DFT results

With r²SCAN+rVV10, we obtain for the reaction O-H* + Ru(PhEt)(Et-chd) → O-Ru(Et-chd)(PhEt·H)* (Ru(PhEt)(Et-chd) = (1-ethyl-1,4-cyclohexadiene)(ethylbenzene)ruthenium) on methylated amorphous SiO2 with 2.8 × 10¹⁴ Si-CH3/cm² and 1.4 × 10¹⁴ OH/cm² (SiOCH model) (slab cell with a surface area of 1.45 nm²) (remark: one patch of a glass that a learned potential made; the slab may have a lower form) a length of the new H-C bond in the product of 1.09 Å and a length of the new Ru-O bond in the product of 2.18 Å.

Calculations on the reaction O-H* + Ru(tmm)(CO)3 → O-Ru(CO)3(tmm·H)* (Ru(tmm)(CO)3 = tricarbonyl(trimethylenemethane)ruthenium) on beta-Si3N4 (0001) with 6.0 OH and 6.0 NH groups per nm² (slab cell with a surface area of 1.50 nm²) with r²SCAN+rVV10 (remark: the slab has a lower form) yield a length of the new H-C bond in the product of 1.09 Å and a length of the new Ru-O bond in the product of 2.15 Å.